Computed values

| Compound | Space group | System | Method | Result |
|---|---|---|---|---|
| CrPdPt2 | P4/mmm | neutral antisite Pt on the Cr sublattice (Pt_Cr), supercell size: 32 atoms | DFT-PBEsol | N(E) within ~0.4 eV of E_F 1.190 states/eV per atom; degree of spin polarisation around E_F 45.64 %; total magnetization of the cell 16.26 μ_B; highest spin magnetic moment among all atomic sites 2.689 μ_B |
| InRh4Se8 | I-4m2 | S substitutional on Se (S_Se) (4-fold site), substituted fraction x = 1/16 | HISS | N(E) within ~0.4 eV of E_F 0.421 states/eV per atom |